First-principles data

monoclinic zirconia (P2_1/c), Nb–vacancy defect pair (Nb_Zr–Va_O), charge +2, spin 1/2, on the O site with 3 Zr at a mean 2.09 Å, about C1 symmetry, nucleus: Zr with 7 O at 2.05 to 2.28 Å, 3.4 Å from the atom with the most spin
functional: r2SCAN on HSE06 geometries
remark: not checked against measurements
⁹¹Zr quadrupole coupling constant CQ: -30.5 MHz

reaction MoH2Cp2* → MoHCp2* + H* on Mo(321) precovered with 6.6 CO per nm², supercell area of 1.67 nm²
functional: optB88-vdW//rev-vdW-DF2
remark: the same calculation in rev-vdW-DF2 missed its lab check on clean surfaces' barriers; an adsorbate's ring lies on the surface, and has nearly left its metal
intrinsic activation energy of the surface step, from the adsorbed reactant: 0.58 eV

Ga at the Σ11 (113)[1-10] symmetric tilt grain boundary in fcc Al, most stable interstitial site, one solute atom per 0.93 nm²
functional: r²SCAN
remark: this method missed its lab check
E_seg vs. substitutional solute in bulk Al (E_seg < 0: segregation favored): 1.35 eV

pristine Ir(111), ordered monolayer of the alcohol C4H10O (R-OH → RO* + ½ H2, R = butyl), 1-molecule cell, 5.24 molecules/nm²
functional: optB88-vdW on rev-vdW-DF2 geometries
remark: not checked against measurements; noisy by about 0.05 eV
work function Φ of the uncoated substrate: 5.77 eV

germanium (Fd-3m), ordered substitutional alloy with Ga occupying 1/16 of the Ge sites, electrically neutral F-43m cell of Ge15Ga, shear loading along [11-2] on (111), fully relaxed apart from the imposed shear
functional: RPBE
true shear stress τ at γ = 1.4%: 0.39 GPa
true shear stress τ at γ = 3.5%: 0.99 GPa
true shear stress τ at γ = 7%: 1.92 GPa
true shear stress τ at γ = 10.5%: 2.80 GPa
true shear stress τ at γ = 14%: 3.57 GPa
true shear stress τ at γ = 17.5%: 4.17 GPa

rhodium aluminide (Pm-3m), vanadium replacing Rh
functional: r²SCAN
remark: not checked against measurements
heat of solution of vanadium (references: bulk V and bulk Rh): 1.83 eV

3C-SiC(001)-2×1, otherwise covered with H, reaction SiH2Cl2(g) → SiHCl2* + H* (dissociative adsorption) at the two atoms of one dimer (bare Si and bare Si), 1.52 nm² supercell
functional: r2SCAN+rVV10
remark: not checked against measurements
reactant adsorption energy (negative if bound): -0.53 eV
reaction energy ΔE, separated reactants → product: -3.14 eV

wurtzite ZnO (P63mc), Tc on Zn's site, charge +2, spin 1/2, about Cs symmetry, nucleus: O with 3 Zn at 2.02 Å and 1 Tc at 2.09 Å, 2.09 Å from the atom with the most spin
functional: HSE
remark: the ground state is unsure; rough, as it's sensitive to the k-mesh
¹⁷O Fermi contact term: -0.40 MHz
A_dip(¹⁷O) (A∥ = A_iso + 2A_dip): -5.69 MHz

pristine Cu(111), surface Cu atom (bonded to 9 Cu, and to C and Ni of the adsorbate; 0.1 Å above the adsorbate-free surface's top heavy atom; one of 3 alike) beside intact adsorbed Ni(CO)4, adsorbed at a surface density of 1.14 × 10¹⁴ per cm²
functional: PBEsol ΔSCF on r2SCAN+rVV10 geometries
remark: its lab check passed, but had no case like this
Cu 2p3/2 BE (vs. EF, one-point calibration to experiment): 933.33 eV
binding energy offset of the copper 2p3/2 photoemission peak from the substrate's own peak: 0.52 eV

an extra Mo atom in amorphous La2Si2O7, charge +3, Fermi level at mid-gap, mean over cells' lowest sites
functional: PBEsol on r2SCAN geometries
remark: not checked against measurements; a learned potential made the glass
insertion energy relative to bulk Mo: 1.16 eV
solution energy referenced to the isolated Mo atom: -5.96 eV

amorphous ternary oxide containing indium and zinc in a mole ratio of 1 to 3, Zn atom (bonded to 4 O; 3.40 Å from the defect) at an O vacancy with one H 2.2 Å away (charge -1; as H on metal; the missing O was bonded to 1 In and 3 Zn; the metals nearest to the vacant site are Zn at 1.6 Å, In at 1.9 Å, Zn at 2.1 Å, Zn at 2.2 Å and Zn at 3.2 Å)
functional: r²SCAN
remark: not checked against measurements; a learned potential made the glass; the structure isn't a minimum in HSE06; it may ionize in a larger cell; metals trap two of the electrons, and in HSE06 such forms are almost never as stable as charge +1; without the cell's charged background, about 0.2 eV higher per unit of positive charge; with the core hole its sign may differ
ΔEB(Zn 1s, initial state) with respect to the pristine-film Zn average: -0.55 eV
initial-state zinc 1s core-electron binding energy minus that of the same atom without the defect: 0.01 eV

rhombohedral lanthanum aluminate (R-3c), Cu replacing Al, spin-polarized, total moment 1 μB at charge state +1 and 2 μB at charge state 0
functional: HSE
remark: such values missed their lab check
effective phonon frequency ħΩ for charge state +1 in the +1/0 configuration coordinate diagram: 33 meV
Franck–Condon energy EFC in final charge state 0, from the ground-state geometry of initial charge state +1: 0.91 eV
dimensionless Huang–Rhys coupling constant S for the defect relaxing in charge state 0 from its charge +1 geometry: 19
effective phonon frequency ħΩ for charge state 0 in the +1/0 configuration coordinate diagram: 38 meV
spectral width of the emission at T = 0 K (e⁻ capture, initial q = +1): 0.53 eV

freestanding (010)-oriented antipolar Pbca HfO2 thin film with a thickness of 6 cation layers, ε∥ = +3% (biaxial), both faces clean, (hkl) in the 10.0 × 5.2 × 5.0 Å setting
functional: one-shot HSE06 on r2SCAN+rVV10 orbitals and geometries
remark: not checked against measurements; it may have no barrier to the lower form; only metastable
γ_surf (mean of both faces, relative to the equally strained crystal): 1.4 J/m^2
total energy referenced to the zero-strain bulk monoclinic phase (space group P21/c): 507.9 meV per cation

ruthenium (P6_3/mmc), Y impurity
functional: optB86b-vdW on r2SCAN geometries
remark: the same calculation in r2SCAN missed its lab check on differences between solutes
equilibrium vacancy-mechanism diffusion activation energy Q, measured from its lowest-energy site: 4.34 eV

free-standing SnO monolayer with an Al adatom
functional: HSE
remark: the same atoms are lower as another defect; such sites, shapes and spins missed their lab check
Al–O bond length to the nearest neighbor (q = -1): 1.79 Å
net Bader charge of Al in the -1 charge state: 1.83 e
total magnetic moment (spin only) in charge state -2: 1 μB
Al–O bond length to the nearest neighbor (q = -2): 1.82 Å
vertical distance of Al above the outermost atomic plane, charge -2: 0.71 Å
net Bader charge of Al in the -2 charge state: 1.04 e

ethanol on the clean Re(0001) surface, not dissociated, surface concentration 0.95E14 cm-2
functional: r2SCAN+rVV10
Bader net charge on the adsorbed molecule or its fragments: 0.00 e
adsorption-induced work function change: -0.92 eV

3C-SiC (F-43m) with V on 1.56% of the Si sites (7.6×10²⁰ cm⁻³), periodic array of neutral dopants, at the undoped r2SCAN lattice, site symmetry -42m, no spin-orbit coupling
functional: TASK on r2SCAN geometries
remark: not checked against measurements; another form is close in energy, and other methods may prefer it
theoretical Ē(lowest majority-spin V d gap level) − E_VBM: 1.36 eV
theoretical bottom of the lowest majority-spin V d level in the gap (above the valence band edge): 1.29 eV
theoretical upper edge of the lowest majority-spin V d gap state, relative to the VBM: 1.41 eV
filling of the lowest in-gap V d level (majority spin): 100 %
share on V of the lowest majority-spin V d level in the gap: 82 %

Sb2Te3, recoiling Sb atom, tetradymite structure, bonded to 6 Te, 140-atom cell at 0 K, at r2SCAN+rVV10's lattice, kicked along [-0.84 1 -0.16 -0.28], 14° from pointing at a bonded neighbour, on a line that passes 0.8 Å from the Te atom 3.1 Å ahead, one trajectory after a recoil of 10.9 eV
functional: r2SCAN molecular dynamics
PE at 80.01 fs, referenced to the perfect lattice: 6.13 eV
PE at 119.51 fs, referenced to the perfect lattice: 5.60 eV
PE at 174.31 fs, referenced to the perfect lattice: 6.38 eV
PE at 255.75 fs, referenced to the perfect lattice: 6.13 eV
PE at 383.25 fs, referenced to the perfect lattice: 5.13 eV
PE at 578.25 fs, referenced to the perfect lattice: 4.89 eV

reaction CoCp(CO)2* → Co(CO)2* + (Cp)* on Co/Si-terminated CoSi(100) precovered with 1.9 (Cp) per nm², supercell area of 1.56 nm²
functional: harmonic transition-state theory on r2SCAN+rVV10//rev-vdW-DF2
remark: the same calculation in rev-vdW-DF2 missed its lab check on clean surfaces' barriers; the barrier may be far too high, as the path may not begin at the reactant's lowest pose; the energy of spin polarization is rev-vdW-DF2's; the slab's lower magnetic state isn't used; may be too fast, as any rise to the separated fragments isn't counted
log10 of the reactive sticking coefficient at 300 °C, neglecting site blocking by the layer: 0.0

Si0.5Ge0.5(100)(2×1) with two H per dimer (one on each atom), etch step (*Ge)(*Si)Ge(OH)2 + H2O(g) + H2O(g) → (*Si)Ge(OH)3 + *GeH + H2O(g) (H2O breaking the Ge-Ge back bond, with a second H2O as the proton's relay; once the site has reacted with 1 H2O), the Ge whose 2.44 Å bond is severed, initially bonded to O (1.79, 1.80 Å), Si (2.40 Å) and Ge (2.44 Å), simulation cell of 1.22 nm²
functional: r2SCAN+rVV10
remark: its k-points omit Γ, so the gap may be too wide; one random arrangement of the alloy
lowest unoccupied energy level of the slab relative to vacuum after the reaction step and removal of any gaseous product: -3.22 eV

rutile tin dioxide (P4_2/mnm), Re replacing Sn, energetically preferred configuration in each charge state
functional: DD-r2SCAN
remark: not checked against measurements
relaxation volume of the defect with charge 0: -1.6 Å3

antipolar orthorhombic (Pbca) ZrO2 with N on 1.56% of the anion sites and H on 1.56% of the anion sites, Zr32O62NH cell at its equilibrium lattice parameters
functional: r²SCAN
remark: not checked against measurements
theoretical energy band gap (counting any defect levels): 3.9 eV

sapphire (alumina), Ir interstitial defect, charge +3, atom: Ir with 6 O at 1.98 to 2.08 Å and 2 Al at 2.26 to 2.56 Å, part of the defect
functional: PBEsol ΔSCF on r2SCAN geometries
remark: such values missed their lab check, which had only other elements; metastable, as the same atoms form a lower defect; the frozen core may make Ir's shifts too large
Ir 4f core-level shift with respect to Ir_Al in the 0 charge state: 1.87 eV

vanadium nitride (P-6m2), La diffusion by exchange with a vacancy, on the V sublattice, in a pair with one V vacancy
functional: RPBE on r2SCAN geometries
remark: not checked against measurements; a structure wasn't relaxed in its final electronic state; activation energies built on it missed their lab check
in-plane migration barrier, (001) plane: 3.38 eV
upper bound on the 3D migration barrier: 3.58 eV
E_saddle,max (solute hops) − E_min (solute–vacancy pair): 0.98 eV